Within r2SCAN, orthorhombic ZrMo2N4 [P212121] is found to have a density of 7.12 g/cm³, an energy above competing phases of -164 meV/atom and a cohesive energy of 6.30 eV/atom.
Within r2SCAN, monoclinic BaSrGa2Se5 [C2/c] is found to have a density of 4.88 g/cm³, an energy above competing phases of 51 meV/atom and a cohesive energy of 3.94 eV/atom.
monoclinic LaSc2Ge3 [Cm] was studied in r2SCAN, where its density equals 5.64 g/cm³, its energy above competing phases equals 87 meV/atom, its cohesive energy equals 4.77 eV/atom and its states at Fermi level equals 0.47 per eV per atom.
Within r²SCAN+rVV10, monoclinic AlAsS3 [C2/m] is found to have a density of 3.03 g/cm³, an energy above competing phases of 50 meV/atom and a cohesive energy of 3.87 eV/atom.